Calculated properties

LuRhO3 perovskite
functional: r²SCAN
m*h,a: 2.7 m_0
effective hole mass parallel to b: 3.4 m_0
c-axis hole mass mh,c: 3.6 m_0